Q: What does r²SCAN+SOC give for monoclinic CsSi(P2O7)F [P2_1, no. 4]?
A: The r2SCAN band gap with spin-orbit coupling is 6.19 eV.